{"formula": "Cs₂Tl₃Zn₂F₉", "sg": "I4/mmm, No. 139", "xc": "an optimally tuned hybrid (PBE-based, with a spin-orbit correction)", "calculated E_g^dir − E_g (optimally tuned hybrid) [eV]": 0.00}
{"formula": "Ta₃O₇F", "sg": "Cmm2, No. 35", "xc": "an optimally tuned hybrid (PBE-based, with a spin-orbit correction)", "calculated E_g^dir − E_g (optimally tuned hybrid) [eV]": 0.00}
{"formula": "Rb₃LiBe₂F₈", "sg": "P3̄m1, No. 164", "xc": "an optimally tuned hybrid (PBE-based, with a spin-orbit correction)", "calculated E_g^dir − E_g (optimally tuned hybrid) [eV]": 0.15}
{"formula": "Na₂H₂S₃O₁₀F₂", "sg": "C2, No. 5", "xc": "an optimally tuned hybrid (PBE-based)", "calculated E_g^dir − E_g (optimally tuned hybrid) [eV]": 0.00, "tuned short-range exact-exchange admixture [%]": 47.1, "quadratic spread of the Wannier function used to tune the functional [Å²]": 2.61}
{"formula": "NaBiO₂", "sg": "C2/c, No. 15", "xc": "an optimally tuned hybrid (PBE-based, with a spin-orbit correction)", "calculated E_g^dir − E_g (optimally tuned hybrid) [eV]": 0.00}
{"formula": "RbTaF₆ (rubidium hexafluorotantalate)", "sg": "Fm3̄m, No. 225", "xc": "an optimally tuned hybrid (PBE-based, with a spin-orbit correction)", "calculated E_g^dir − E_g (optimally tuned hybrid) [eV]": 0.00}
{"formula": "CaCdO₂", "sg": "R3̄m, No. 166", "xc": "an optimally tuned hybrid (PBE-based, with a spin-orbit correction)", "calculated E_g^dir − E_g (optimally tuned hybrid) [eV]": 0.57}
{"formula": "KLiMoO₄ (lithium potassium molybdate)", "sg": "P2₁3, No. 198", "xc": "an optimally tuned hybrid (PBE-based, with a spin-orbit correction)", "calculated E_g^dir − E_g (optimally tuned hybrid) [eV]": 0.01}
{"formula": "AlBO₃ (aluminum orthoborate)", "sg": "Pbca, No. 61", "xc": "an optimally tuned hybrid (PBE-based)", "calculated E_g^dir − E_g (optimally tuned hybrid) [eV]": 0.00, "tuned short-range exact-exchange admixture [%]": 38.3, "quadratic spread of the Wannier function used to tune the functional [Å²]": 0.78}
{"formula": "KLaS2", "sg": "R-3m", "xc": "an optimally tuned hybrid (PBE-based, with a spin-orbit correction)", "calculated E_g^dir − E_g (optimally tuned hybrid) [eV]": 0.31}
{"formula": "K₄W₂O₆S₂·3H₂O", "sg": "C2/c, No. 15", "xc": "an optimally tuned hybrid (PBE-based, with a spin-orbit correction)", "calculated E_g^dir − E_g (optimally tuned hybrid) [eV]": 0.02}
{"formula": "calcite-type scandium borate", "xc": "an optimally tuned hybrid (PBE-based)", "calculated E_g^dir − E_g (optimally tuned hybrid) [eV]": 0.00, "tuned short-range exact-exchange admixture [%]": 32.0, "quadratic spread of the Wannier function used to tune the functional [Å²]": 0.92}
{"formula": "Ba₇O₂H₇Cl₃", "sg": "R3m, No. 160", "xc": "an optimally tuned hybrid (PBE-based, with a spin-orbit correction)", "calculated E_g^dir − E_g (optimally tuned hybrid) [eV]": 1.08}
{"formula": "ferroelectric potassium dihydrogen phosphate", "xc": "an optimally tuned hybrid (PBE-based)", "calculated E_g^dir − E_g (optimally tuned hybrid) [eV]": 0.01, "tuned short-range exact-exchange admixture [%]": 39.8, "quadratic spread of the Wannier function used to tune the functional [Å²]": 3.45}
{"formula": "Rb₂MgCdBr₆", "sg": "P4/m, No. 83", "xc": "an optimally tuned hybrid (PBE-based, with a spin-orbit correction)", "calculated E_g^dir − E_g (optimally tuned hybrid) [eV]": 0.23}
{"formula": "NbS₂I₂", "sg": "C2/m, No. 12", "xc": "an optimally tuned hybrid (PBE-based, with a spin-orbit correction)", "calculated E_g^dir − E_g (optimally tuned hybrid) [eV]": 0.11}
{"formula": "alpha-bismuth triborate", "xc": "an optimally tuned hybrid (PBE-based, with a spin-orbit correction)", "calculated E_g^dir − E_g (optimally tuned hybrid) [eV]": 0.26}
{"formula": "Ca3PCl3", "sg": "Pm-3m", "xc": "an optimally tuned hybrid (PBE-based)", "calculated E_g^dir − E_g (optimally tuned hybrid) [eV]": 0.00, "tuned short-range exact-exchange admixture [%]": 30.9, "quadratic spread of the Wannier function used to tune the functional [Å²]": 3.82}
{"formula": "Cs₂SnI₂Br₄", "sg": "I4/mmm, No. 139", "xc": "an optimally tuned hybrid (PBE-based, with a spin-orbit correction)", "calculated E_g^dir − E_g (optimally tuned hybrid) [eV]": 0.00}
{"formula": "K₂CO₃ (potassium carbonate)", "sg": "P6₃/mmc, No. 194", "xc": "an optimally tuned hybrid (PBE-based)", "calculated E_g^dir − E_g (optimally tuned hybrid) [eV]": 0.00, "tuned short-range exact-exchange admixture [%]": 45.3, "quadratic spread of the Wannier function used to tune the functional [Å²]": 2.54}
{"formula": "Cs2AgIBr2", "sg": "Pnma", "xc": "an optimally tuned hybrid (PBE-based, with a spin-orbit correction)", "calculated E_g^dir − E_g (optimally tuned hybrid) [eV]": 0.00}
{"formula": "Hg₃C₂H₂", "sg": "I2₁3, No. 199", "xc": "an optimally tuned hybrid (PBE-based, with a spin-orbit correction)", "calculated E_g^dir − E_g (optimally tuned hybrid) [eV]": 0.00}
{"formula": "HfGeBr₆", "sg": "R3̄, No. 148", "xc": "an optimally tuned hybrid (PBE-based, with a spin-orbit correction)", "calculated E_g^dir − E_g (optimally tuned hybrid) [eV]": 0.22}
{"formula": "CdInAlSe₄", "sg": "I4̄, No. 82", "xc": "an optimally tuned hybrid (PBE-based, with a spin-orbit correction)", "calculated E_g^dir − E_g (optimally tuned hybrid) [eV]": 0.00}